Simulation summary

We ran r²SCAN on GaZr4N4 in P4mm and found that its volume is 13 Å³ per atom.